2H-WS2 in P63/mmc, B on W's site, with the pure elements as reservoirs by rev-vdW-DF2 with HSE06 band edges (remark: not checked against measurements) → midgap formation energy 4.83 eV, ground-state defect charge for EF − EV = Eg/2 -1 e
ferroelectric LiTaO3, Ru interstitial (Ru_i), chemical potentials referenced to the elemental phases by rev-vdW-DF2 with HSE06 band edges (remark: a lower state may be missing; not checked against measurements) → midgap formation energy 1.82 eV, ground-state defect charge for EF − EV = Eg/2 2 e
YAl3N4 in Cm, no. 8, C substituting for Al (CAl), ordered alloy, Wyckoff position 2a, coordinated by 4 N at an average distance of 1.96 Å, chemical potentials referenced to the elemental phases by rev-vdW-DF2 with HSE06 band edges (remark: not checked against measurements) → midgap formation energy 4.65 eV, ground-state defect charge for EF − EV = Eg/2 1 e
romarchite (SnO), Ti interstitial (Ti_i), chemical potentials referenced to the elemental phases by r2SCAN+rVV10 with HSE06 band edges (remark: an unsure finite-size correction; a lower state may be missing; not checked against measurements) → midgap formation energy 0.12 eV, ground-state defect charge for EF − EV = Eg/2 2 e